DFT results

We ran PBEsol on HSE06 geometries on a Si dangling bond (backed by three Si) with added Cl (charge 0; at the interface; nearest its centre are Cl at 1.1 Å, Si at 1.1 Å and Si at 2.8 Å) in a stack of HfO₂ on (001)-oriented Si (remark: atoms' shifts narrowly missed their lab check; one small model of the interface) and found that its change in initial-state Si 2p binding energy caused by the defect at one atom 4.4 Å from its centre is 0.05 eV, its change in initial-state Si 2p binding energy caused by the defect at one atom 4.5 Å from its centre is 0.01 eV and its change in initial-state Si 2p binding energy caused by the defect at one atom 4.9 Å from its centre is -0.01 eV. We ran PBEsol on HSE06 geometries on a Si vacancy (charge 0; 3.4 Å into the Si from the interface; nearest its centre are Si at 2.0 Å, Si at 2.1 Å and Si at 2.1 Å) in a stack of fully strained Si₀.₅Ge₀.₅ on Si(001) (remark: atoms' shifts narrowly missed their lab check; one small model of the interface) and found that its change in initial-state Si 2p binding energy caused by the defect at one atom 4.4 Å from its centre is -0.05 eV. When interstitial H (charge -1; 0.3 Å into the Si from the interface; nearest its centre are H at 0.0 Å, Si at 1.6 Å and O at 2.3 Å) in a stack of SiO₂ on (110)-oriented Si is calculated with PBEsol on HSE06 geometries (remark: atoms' shifts narrowly missed their lab check; one small model of the interface), the change in initial-state Si 2p binding energy caused by the defect at one atom 1.6 Å from its centre is -0.76 eV, the change in initial-state O 1s binding energy caused by the defect at one atom 2.3 Å from its centre is -0.87 eV, the change in initial-state O 1s binding energy caused by the defect at one atom 2.7 Å from its centre is -0.35 eV, the change in initial-state Si 2p binding energy caused by the defect at one atom 2.7 Å from its centre is -0.57 eV, the initial-state contribution to the defect-induced Si 2p binding-energy shift ΔE_B, averaged over 2 atoms at a distance of 2.8 Å from the defect center is -0.55 eV and the initial-state contribution to the defect-induced Si 2p binding-energy shift ΔE_B, averaged over 2 atoms at a distance of 2.9 Å from the defect center is -0.36 eV. When a Si dangling bond (backed by two Si and one Ge) (charge 0; spin moment 1 μB; 0.7 Å into the Si0.75Ge0.25 from the interface; nearest its centre are Si at 0.0 Å, Si at 2.3 Å and Si at 2.3 Å) in a stack of nitrided SiO₂ on Si₀.₇₅Ge₀.₂₅(110) strained to silicon is calculated with PBEsol on HSE06 geometries (remark: atoms' shifts narrowly missed their lab check; one small model of the interface), the change in initial-state Si 2p binding energy caused by the defect at one atom 0.0 Å from its centre is 0.13 eV, the initial-state contribution to the defect-induced Si 2p binding-energy shift ΔE_B, averaged over 2 atoms at a distance of 2.3 Å from the defect center is 0.01 eV, the change in initial-state Ge 2p binding energy caused by the defect at one atom 2.4 Å from its centre is -0.01 eV, the change in initial-state O 1s binding energy caused by the defect at one atom 3.1 Å from its centre is -0.02 eV, the change in initial-state O 1s binding energy caused by the defect at one atom 3.4 Å from its centre is 0.00 eV and the initial-state contribution to the defect-induced Si 2p binding-energy shift ΔE_B, averaged over 3 atoms at a distance of 3.8 Å from the defect center is 0.01 eV. We ran PBEsol on HSE06 geometries on interstitial H (charge -1; 7.9 Å into the Si0.5Ge0.5 from the interface; nearest its centre are H at 0.0 Å, Si at 1.6 Å and Si at 2.4 Å) in a stack of SiO₂/strained-Si₀.₅Ge₀.₅(001) (in-plane lattice constant of Si) (remark: atoms' shifts narrowly missed their lab check; one small model of the interface; the alloy is an ordered stand-in) and found that its change in initial-state Si 2p binding energy caused by the defect at one atom 1.6 Å from its centre is -0.47 eV, its change in initial-state Si 2p binding energy caused by the defect at one atom 2.4 Å from its centre is -0.30 eV, its change in initial-state Ge 2p binding energy caused by the defect at one atom 2.5 Å from its centre is -0.30 eV, its change in initial-state Ge 2p binding energy caused by the defect at one atom 2.6 Å from its centre is -0.31 eV, its change in initial-state Si 2p binding energy caused by the defect at one atom 2.6 Å from its centre is -0.43 eV and its change in initial-state Ge 2p binding energy caused by the defect at one atom 2.7 Å from its centre is -0.36 eV. We ran PBEsol on HSE06 geometries on an O vacancy (charge +2; 2.9 Å into the amorphous SiO2 from the interface; nearest its centre are O at 2.6 Å, O at 2.6 Å and O at 2.7 Å) in a stack of amorphous SiO₂ on an amorphous InGaZnO₄ substrate (structural model 2) (remark: atoms' shifts narrowly missed their lab check; one small model of the interface; includes a wider rearrangement of the stack; atoms move off their sites) and found that its change in initial-state Si 2p binding energy caused by the defect at one atom 3.5 Å from its centre is 0.51 eV, its change in initial-state O 1s binding energy caused by the defect at one atom 3.6 Å from its centre is 0.48 eV, its change in initial-state Si 2p binding energy caused by the defect at one atom 3.7 Å from its centre is 0.70 eV and its change in initial-state O 1s binding energy caused by the defect at one atom 3.8 Å from its centre is 0.56 eV. We ran PBEsol on HSE06 geometries on an O vacancy (charge +2; 5.5 Å into the amorphous SiO2 from the interface; nearest its centre are Si at 2.0 Å, O at 2.4 Å and O at 2.4 Å) in a stack of SiO₂ on (11̄00)-oriented GaN (remark: atoms' shifts narrowly missed their lab check; one small model of the interface) and found that its initial-state ΔBE(Si 2p) due to the defect (single atom, higher ΔBE of 2 site types 3.5 Å from defect center) is 1.68 eV, its change in initial-state O 1s binding energy caused by the defect at one atom 3.9 Å from its centre is 1.13 eV, its change in initial-state Si 2p binding energy caused by the defect at one atom 4.0 Å from its centre is 2.05 eV, its change in initial-state O 1s binding energy caused by the defect at one atom 4.0 Å from its centre is 1.56 eV and its change in initial-state O 1s binding energy caused by the defect at one atom 4.1 Å from its centre is 0.71 eV. When an O vacancy with added H (charge -1; 1.6 Å into the amorphous SiO2 from the interface at the Si face (0001) of 4H-SiC; nearest its centre are Si at 0.6 Å, O at 1.5 Å and O at 1.5 Å) in a stack of nitrided SiO2 on the polar faces of 4H-SiC is calculated with PBEsol on HSE06 geometries (remark: atoms' shifts narrowly missed their lab check; one small model of the interface; a lower structure may be missing), the initial-state ΔBE(Si 2p) due to the defect (single atom, higher ΔBE of 2 site types 3.0 Å from defect center) is -0.38 eV, the change in initial-state O 1s binding energy caused by the defect at one atom 3.2 Å from its centre is -0.20 eV, the defect-induced C 1s XPS binding energy shift in the initial-state approximation for the one atom of the lower-valued of 2 types located 3.6 Å from the center of the defect is -0.69 eV, the initial-state ΔBE(C 1s) due to the defect (single atom, higher ΔBE of 2 site types 3.6 Å from defect center) is -0.59 eV, the change in initial-state O 1s binding energy caused by the defect at one atom 3.6 Å from its centre is -0.29 eV and the change in initial-state N 1s binding energy caused by the defect at one atom 3.8 Å from its centre is -0.33 eV.